* Li3Be2(PO4)F4 (R3), (3-1-21) surface: r2SCAN specific surface energy 0.90 J/m²
* cubic Mn3Ni24Ge4Sb(1 1 0) (#221): r2SCAN specific surface energy 2.05 J/m²
* tetragonal Mo3Mn(1 1 1) (#123): r2SCAN specific surface energy 2.77 J/m²
* rhombohedral Cr6CN3(11-26) (#146): r2SCAN specific surface energy 1.79 J/m²
* tetragonal Co2ZnSi(0 0 1) (#123): r2SCAN specific surface energy 2.02 J/m²
* tetragonal LuMn2Al4(1 1 0) (#139): r2SCAN specific surface energy 1.40 J/m²
* monoclinic ordered Hg0.2Zn0.8Se(1 1 2) (#5): r2SCAN+rVV10 specific surface energy 0.49 J/m²
* orthorhombic TiFeAl(1 1 2) (#63): PBEsol specific surface energy 2.29 J/m²
* Cs8VAs14O3F (P1), (011) surface: r2SCAN+rVV10 (remark: perhaps lowered by a distortion) specific surface energy 0.19 J/m²
* cubic dimolybdenum trioxide(3 3 2) (#206): r2SCAN+U specific surface energy 1.36 J/m²
* orthorhombic Mn2Co3Ga(1 0 0) (#65): r2SCAN specific surface energy 2.14 J/m²
* monoclinic Si2B11P(3 1 -2) (#8): r2SCAN (remark: may be polar) specific surface energy 2.92 J/m²